Calculated properties

r2SCAN+D3(BJ)-ATM predicts that In4AuCuSc6 (I4/mmm, no. 139) has a volume of 20.7 Å³ per atom.
r2SCAN+SOC gives Au2ScHgSi2 (Amm2, no. 38) a volume of 18.3 Å³ per atom.
vdW-DF predicts that GaMnGe (P4/nmm, no. 129) has a volume of 16.7 Å³ per atom.
GFN1-xTB (tight binding) predicts that AlGaIn2P4 (P3m1, no. 156) (at 6 GPa) has a volume of 22.3 Å³ per atom.